Computed values

[r2SCAN on r2SCAN+rVV10 geometries] fully oxygen-covered TiN(111), with the O adatoms extending the N sublattice and a third of them carrying H, C atom (in C11H24HfN3, which has no bond to the surface; bonded to 3 H and N; one of 6 alike) of reacted HfCp(NMe2)3 (turned into C11H24HfN3 (with H from the slab, with no bond to the surface)), adsorbed at a surface density of 0.62 × 10¹⁴ per cm² (remark: an idealized termination; other products may be lower; the hole is probably overscreened in this small cell; a charge-transfer final state, so the main line may lie higher): C Bader charge (core-hole state, incl. hole charge) = -0.81 e, screening electrons gained by the adsorbate with the core hole (Bader count, which overstates charge transfer) = 0.57
[r2SCAN on r2SCAN+rVV10 geometries] hydroxylated (001) surface of monoclinic HfO2 with 7.6 bridging OH groups per nm², C atom (bonded to H, 2 C and Hf, and to Hf of the surface) of intact adsorbed HfCp(NMe2)3, adsorbed at a surface density of 0.95 × 10¹⁴ per cm² (remark: partly dissociated, with a bond stretched by over 18%; at best metastable, as a reacted form is lower): Bader atomic charge q(C) in the electronic ground state = -0.26 e, C Bader charge (core-hole state, incl. hole charge) = -1.33 e, screening electrons gained by the adsorbate with the core hole (Bader count, which overstates charge transfer) = 0.15